MgNiN [P4/mmm, tetragonal]
functional: PET-OMat-S (machine-learned potential)
heat of formation: -0.40 eV atom⁻¹

Y3LuSc4In2N10 [C2, monoclinic]
functional: HSE06
mixing energy relative to Y2Sc2InN5 and Lu2Sc2InN5 in the C2 structure: 3.568 meV atom⁻¹

Ba4YO5 [I4]
functional: r2SCAN
D(E) averaged from about 0.4 eV below to about 0.4 eV above E_F: 0.225 states/eV per atom

K2H2AlOF5 [Cmcm, orthorhombic], gallium incorporated on the aluminum sublattice (Ga_Al), 1 of 4 replaced
functional: HSE06
lattice parameter along the a axis: 9.689 angstrom
lattice parameter b: 8.042 angstrom
lattice parameter c: 7.578 angstrom
mean distance between the dopant and its 6 nearest neighbours: 1.901 angstrom
relative change in volume per atom: 1.429 %

Pt2Al [Pnma, orthorhombic]
functional: r2SCAN
D(E) averaged from about 0.4 eV below to about 0.4 eV above E_F: 0.342 states/eV per atom

InGa5N5As [Cm]
functional: r2SCAN
D(E) averaged from about 0.4 eV below to about 0.4 eV above E_F: 0.044 states/eV per atom

Sr3NBi [P63/mmc], (11-20) surface, 10.9 Å film
functional: PBEsol+D3(BJ)
work function: 1.41 eV

glaserite-type Rb3NaRu2O8
functional: LDA
largest local magnetic moment (spin contribution): 0.726 Bohr magnetons

Rh7Ni2 [P-31m, trigonal], iron incorporated on the nickel sublattice (Fe_Ni), 1 of 6 replaced
functional: HSE06
remark: doubtful
substitutional energy: -0.58 eV

Pd2AgCu3 [P4/mmm, tetragonal]
functional: PET-OMat-S (machine-learned potential)
remark: without LO-TO splitting
maximum zone-center phonon frequency (no LO-TO splitting): 206 cm⁻¹

(10-10) Hf6AgSb2 surface [P-62m, hexagonal], 20.0 Å thin film
functional: HSE12s
work function: 4.01 eV

(001) Hf2Mo2C3 surface [C2/m, monoclinic], 15.6 Å thin film
functional: HSE12s
remark: doubtful: it includes the strain energy of another functional's geometry
surface energy γ: 2.45 J/m²

(110) Zr5Fe4Co surface [P4/mmm, tetragonal], 8.8 Å thin film
functional: PBEsol
remark: doubtful
spin polarisation near the Fermi level: -31.01 %

(100) HgZn4S3Se2 surface [Imm2, orthorhombic], 7.9 Å thin film
functional: HISS+SOC
theoretical energy band gap: 2.83 eV

(100) Sr2CeO4 surface [Pbam, orthorhombic], 9.1 Å thin film
functional: sX-LDA
IP: 6.07 eV

Pt2Pd2Ni5 [C2/m, monoclinic]
functional: MACE-MPA-0 (machine-learned potential)
heat of formation: -0.03 eV atom⁻¹

Sr2MgGa3Al4 [C222, orthorhombic], barium incorporated on the strontium sublattice (Ba_Sr), 1 of 6 replaced
functional: PBEsol
D(E) averaged from about 0.4 eV below to about 0.4 eV above E_F: 0.285 states/eV per atom

(100) VMoTaO6 surface [P-42_1m, tetragonal], 9.5 Å thin film
functional: r2SCAN
surface energy γ: 1.49 J/m²

AgCu3Al3 [R3m, rhombohedral], tin incorporated on the aluminum sublattice (Sn_Al) (next to 3 Ag and 9 Al), doped with 8.33% tin
functional: PBEsol
D(E) averaged from about 0.4 eV below to about 0.4 eV above E_F: 0.307 states/eV per atom

La2Au3Al4Ge [P-4m2, tetragonal], neutral vacancy on the aluminum sublattice (V_Al) (site 2 of 3), 30-atom supercell
functional: r²SCAN+D3(BJ)+SOC
D(E) averaged from about 0.4 eV below to about 0.4 eV above E_F: 0.437 states/eV per atom

(10-10) Zn6S5Se surface [P31m, trigonal], 11.4 Å thin film
functional: r2SCAN
theoretical energy band gap: 2.97 eV

SrSnGe [P3m1, trigonal], bismuth incorporated on the tin sublattice (Bi_Sn), 1 of 9 replaced
functional: r²SCAN+rVV10
theoretical HOMO-LUMO gap: 0.000 eV

MgLa3AlS7 [P6_3, hexagonal]
functional: HSE06
theoretical maximum bandgap in the neighbourhood of the Fermi energy: 3.361 eV
theoretical HOMO-LUMO gap: 3.361 eV

FeIr2Rh, (100) film, t_film ≈ 8 Å, surface ∥ parent {110}_tet, Cr replacing the outermost Fe
functional: r2SCAN
remark: doubtful
work function: 5.02 eV